At the LDA level, Nb2Te2Se in C2/m, monoclinic shows an energy of formation of -0.64 eV/atom.

At the r²SCAN+rVV10 level, Hg3Te2S in Imm2, orthorhombic shows an energy of formation of -0.16 eV/atom.

At the r²SCAN+rVV10 level, Pb2ZrS4 in Pbam, orthorhombic shows an energy of formation of -1.15 eV/atom.

According to r²SCAN+rVV10, rock-salt SrTe in Fm-3m, cubic has an energy of formation of -2.04 eV/atom.

At the r²SCAN level, Sc3CoRu2 in Cmmm, orthorhombic shows an energy of formation of -0.48 eV/atom.

At the r²SCAN+rVV10 level, CsAgZrTe3 in Cmcm, orthorhombic shows an energy of formation of -0.95 eV/atom.

According to r²SCAN, Re3Fe13 in Amm2, orthorhombic has an energy of formation of 0.05 eV/atom.

At the rev-vdW-DF2 level, PtSbTe in P213, cubic shows an energy of formation of -0.38 eV/atom.

According to r²SCAN+rVV10, BaAgP in P63/mmc, hexagonal has an energy of formation of -0.89 eV/atom.

At the HSE level, LiBiSi2O6 in C2/c shows an energy of formation of -2.38 eV/atom.

At the r²SCANh level, LuAgTe2 in P3m1, trigonal shows an energy of formation of -1.05 eV/atom.

According to r²SCAN, SrLa4Si3O13 in P63, hexagonal has an energy of formation of -3.56 eV/atom.